Simulation summary

r2SCAN+rVV10 run on α-cristobalite SiO2(101) surface with 4.9 single silanol groups/nm², reaction O-SiHMe2* + NH3 → O-SiMe2(NH2)* + H2 (co-reactant's ligand exchange; following O-H* + SiH2Me2 → O-SiHMe2* + H2; the grafted Si is bonded to one O of the surface), 1.63 nm² cell finished: position of the slab's highest filled level on the vacuum scale following the reaction and release of any volatile product = -6.91 eV, position of the reacted slab's lowest empty electronic state relative to E_vac after release of any product gas = -1.12 eV, Δμ⊥ per cell after the step vs. the surface before it (positive outward, any gas product removed) = 0.31 e Å